| Formula | Space group | Case | Functional | Remark | Result |
|---|---|---|---|---|---|
| V3Cr4 | R3m | - | r2SCAN | - | density of electronic states g(E) within roughly 0.4 eV on either side of the Fermi level 0.819 states/eV per atom |
| lanthanum zinc arsenide (LaZnAs$_2$) | P4/nmm, tetragonal | - | PBEsol | - | average volume per atom 21.1 A^3/atom |
| intermetallic MnCoNi$_2$ | I4/mmm, tetragonal | (100)-oriented surface, 5.2 Å slab | PBEsol | - | specific surface energy 2.69 J m⁻² |
| Cu$_2$SiSe$_3$ | Imm2, orthorhombic | As dopant on a Se site (AsSe) (next to 3 Cu and 1 Si), 1/15 substitution | PBEsol | - | substitution energy E$_{sub}$ 0.95 eV |
| CaHOF | Pmn2$_1$, orthorhombic | (100)-oriented surface, 10.6 Å slab | r2SCAN+rVV10 | - | E$_{vac}$ − E$_{CBM}$ 1.18 eV |
| Sr$_2$Ti$_2$Bi$_2$OF$_2$ | Fmmm, orthorhombic | - | SOGGA | - | density of electronic states g(E) within roughly 0.4 eV on either side of the Fermi level 0.355 states/eV per atom |
| intermetallic Ta$_3$Sn | Pm$\bar{3}$n, cubic | La dopant on a Ta site (LaTa), 1/24 substitution | HSEsol | - | density of electronic states g(E) within roughly 0.4 eV on either side of the Fermi level 0.678 states/eV per atom |
| Au$_6$GeBi$_2$ | P$\bar{3}$m1, trigonal | (0001)-oriented surface, 11.6 Å slab | SCAN+rVV10 | - | density of electronic states g(E) within roughly 0.2 eV on either side of the Fermi level 0.366 states/eV per atom |
| In4P3As | R3m | (11-20) surface, 4.2 Å film | PBEsol | - | calculated smallest valence-to-conduction band gap at the same k-point 1.780 eV |
| intermetallic Ba$_2$PtAl | R3m, rhombohedral | - | PBEsol | - | average volume per atom 36.8 A^3/atom |
| Co3Pd5Ni2 | P3m1 | - | SOGGA | - | density of electronic states g(E) within roughly 0.4 eV on either side of the Fermi level 1.252 states/eV per atom; spin polarization P close to the Fermi level -58.37 %; maximum spin magnetic moment on a single atom 1.988 Bohr magnetons |
| intermetallic Fe$_8$Co | I4/mmm, tetragonal | - | MEAM (force field) | - | average volume per atom 11.7 A^3/atom |
| barium gallium oxide (Ba$_4$GaO) | Pmn2$_1$, orthorhombic | neutral Ba monovacancy (VBa) (13-fold site), simulation box of 24 atoms | PBEsol | doubtful: a label or description may not fit the structure that was computed | density of electronic states g(E) within roughly 0.4 eV on either side of the Fermi level 0.963 states/eV per atom |
| sinoite (disilicon dinitride oxide) | - | Co dopant on a Si site (CoSi), 1/16 substitution | HISS | - | calculated electronic gap between occupied and empty levels 2.355 eV; net magnetic moment of the simulation cell (spin only) 5 Bohr magnetons; maximum spin magnetic moment on a single atom 3.009 Bohr magnetons |
| rock-salt indium(III) nitride | - | Cd dopant on an In site (CdIn), 1/16 substitution | rev-vdW-DF2 | doubtful: it includes the strain energy of another functional's geometry | substitution energy E$_{sub}$ 1.29 eV |
| magnesium manganese nitride (Mg$_3$MnN$_3$) | Cmcm, orthorhombic | - | PBEsol | - | maximum spin magnetic moment on a single atom 1.506 Bohr magnetons |
| CsLaSTe | R3m, rhombohedral | (11$\bar{2}$0)-oriented surface, 4.5 Å slab | HSE06 | - | E$_{vac}$ − E$_{CBM}$ 1.90 eV |
| ordered PtS$_{1.5}$Se$_{0.5}$ | Pm, monoclinic | - | r2SCAN+D3(BJ) | - | average volume per atom 19.2 A^3/atom |
| Bi$_4$SnSiO$_{10}$ | Cm, monoclinic | - | GW (G0W0 from HSE06) | - | median energy of optical excitations 8.580 eV |
| ScAgZn2 | Fm-3m | (110) surface, 13.5 Å film | HSE06 | - | density of electronic states g(E) within roughly 0.2 eV on either side of the Fermi level 0.268 states/eV per atom |
| strontium cobalt vanadium oxide (Sr$_2$CoVO$_6$) | Fm$\bar{3}$m, cubic | - | RPA@r2SCAN | doubtful: it includes the strain energy of another functional's geometry | formation energy per atom -2.49 eV per atom |
| MgZn5S4Se2 | P3m1 | neutral Se-on-S antisite (site 1 of 4), 36-atom cell | HSE06 | - | calculated largest energy gap near the Fermi level 2.812 eV; calculated electronic gap between occupied and empty levels 2.812 eV |
| intermetallic Mg$_8$Pd$_2$Sn$_3$ | Cmmm, orthorhombic | (100)-oriented surface, 4.3 Å slab | r2SCAN | - | WF 3.55 eV |
| Hg$_2$Zn$_4$S$_3$Se$_3$ | P1, triclinic | Mg dopant on a Zn site (MgZn) (site 2 of 4), 1/8 substitution | r2SCAN | - | lattice parameter a 4.018 Å; b-axis lattice constant 6.633 Å; unit-cell parameter c 10.71 Å; average distance from the dopant site to its 4 nearest neighbors 2.509 Å; volume change per atom 1.280 % |